Computed values

Task: estimate the DFT-r2SCAN result for tetragonal Fr$_2$NiH$_4$ (francium nickel hydride) (P4$_2$/mnm).
Answer: energy offset between the first and second valence bands 0.00 eV

Q: What does r²SCAN+rVV10 give for triclinic B$_2$Br$_2$H$_6$ (P-1)?
A: The energy offset between the first and second valence bands is 0.15 eV.

Task: estimate the r²SCAN+rVV10 result for monoclinic AgPb$_2$Cl$_5$ (silver lead chloride) (C2/c).
Answer: energy offset between the first and second valence bands 0.44 eV

Q: What does r²SCAN+rVV10 give for monoclinic K$_2$SrCeTe$_4$ (potassium strontium cerium telluride) (P2/m)?
A: The energy offset between the first and second valence bands is 0.00 eV.

Q: What does r²SCAN+rVV10 give for orthorhombic AuBaLaS$_2$Se (Cmcm)?
A: The energy offset between the first and second valence bands is 0.03 eV.

Task: estimate the DFT-r2SCAN result for CaLu2O4 (Cmcm).
Answer: energy offset between the first and second valence bands 0.11 eV

Q: What does r²SCAN+rVV10 give for monoclinic CsRbS$_3$Si (C2/m)?
A: The energy offset between the first and second valence bands is 0.00 eV.

Q: What does r²SCAN+rVV10 give for monoclinic BaBiCuTe$_3$ (barium bismuth copper telluride) (P2$_1$/m)?
A: The energy offset between the first and second valence bands is 0.29 eV.